crystal; case; functional; remark; result
amorphous Al2O3 with 7.2×10¹⁴ OH/cm²; "reaction O-[C4H12NSi]* + MoOF4 → O-MoOF3* + [C4H12NSi]F at a full inhibitor layer of bis(dimethylamino)dimethylsilane (bound by SiMe2(NMe2)2 + H* → SiC4H12N* + C2H7N; 1.8 per nm²), slab cell with a surface area of 1.11 nm²"; r²SCAN+rVV10; "not checked against measurements; one patch of a glass that a learned potential made; other bonds change too; the slab has a lower form"; "energy change of reaction from isolated reactants to adsorbed products -1.05 eV; overall reaction energy, separated reactants to separated products -0.39 eV"
bare Cu(111); reaction MoOCl4 → MoOCl3* + Cl* (dissociative adsorption), 0.88 nm² cell; RPBE//r²SCAN+rVV10; not checked against measurements; "overall reaction energy, from the separated reactants to the product -0.46 eV; reaction energy ΔE, separated reactants → product, at the most favorable site found -0.50 eV"
elementary step SiI2CH2CHCH2* → CH2CHCH2* + SiI2* on Si-terminated IrSi(011) (b < a < c setting); -; RPBE//rev-vdW-DF2; not checked against measurements; reaction energy for separately adsorbed reactants and products -0.38 eV
the reaction Al(CH3)3Cl* + TiCpCl2* → Ti(CH3)CpCl2* + Al(CH3)2Cl* on Al-terminated γ-TiAl(110); -; r²SCAN+rVV10//rev-vdW-DF2; "this method puts whole depositions too far uphill; the energy of spin polarization is rev-vdW-DF2's; the slab's lower magnetic state isn't used"; reaction energy for separately adsorbed reactants and products -0.01 eV